Calculated properties

At the r2SCAN+rVV10 level, a neutral In vacancy in BiIn3S6 (P21/m) (site 2e at 0.88 0.25 0.03, In-rich) shows an unrelaxed E_form of 5.83 eV and a ΔM_net of 1 μB.
At the r2SCAN+rVV10 level, ordered Hg0.5Cd0.5Te (Cm, no. 8) shows a shortest Cd–Te bond length of 2.82 Å and a shortest Hg–Te bond length of 2.83 Å.
At the r2SCAN+U level, a random alloy of Fe1.25Ga0.75O3 (R-3c) shows an E_f of -1.9 eV per atom.
According to HSE06, a pair made of a substitutional Zn atom and a substitutional N atom in elemental silicon has a total spin moment for q = 0 of 1 μB and a total spin moment for q = -1 of 0 μB.
According to r2SCAN+rVV10, the (0001) surface of In2VTe4 (P-3m1) (ending in Te over In) has a sphere-integrated magnetisation of the outermost vanadium atoms of 2.60 μB.
According to r2SCAN with HSE06 band edges, substitutional C on the As site in chalcopyrite magnesium silicon arsenide (under the most favorable growth conditions for the defect) (remark: further charges may be stable) has a formation energy (charge 0, Fermi level at VBM) of 2.90 eV and a formation energy (charge -1, Fermi level at VBM) of 3.09 eV.
According to r2SCAN+rVV10, Y4PS (C2/m) has an atomic volume of 27 Å³ per atom.
At the HSE06 level, a (001)-oriented surface of weberite-type La3TaO7 (outermost layer 2 O, subsurface LaTa, from the bulk band edges) shows an electron affinity of 1.7 eV.
At the r2SCAN with HSE06 band edges level, Ni on Mg's site in Ag2MgGeS4 (I-4) (in the growth that favours it most) (remark: further charges may be stable) shows a formation energy (charge +2, Fermi level at VBM) of 0.12 eV, a formation energy (charge +1, Fermi level at VBM) of -0.36 eV, a formation energy (charge 0, Fermi level at VBM) of 0.18 eV, a formation energy (charge -1, Fermi level at VBM) of 2.08 eV and a formation energy (charge -2, Fermi level at VBM) of 4.91 eV.
At the r²SCAN level, dilute substitutional C on the Si site in CaPdSi (P21/c, no. 14) (remark: with a chemical potential of -0.62 eV for the replaced atom) shows an enthalpy of solution from the pure element of 2.54 eV.
At the r2SCAN+U level, a randomly mixed alloy of LaTi0.5Co0.5O3 (Pnma, no. 62) shows a mixing enthalpy ΔH_mix of -174.2 meV per atom, an interaction parameter of mixing Ω_mix of -3.484 eV per shared site, a total spin moment per atom of 0.00 μB/atom, a calculated density of 6.44 g/cc and a deviation from Vegard's law, (V − V_Vegard)/V_Vegard of 1.0 %.
According to r2SCAN with HSE06 band edges, La on Ca's site in CaCN2 (R-3m) (remark: further charges may be stable) has a luminescence band width at 300 K for capture of a hole by the defect with charge -1 of 0.77 eV.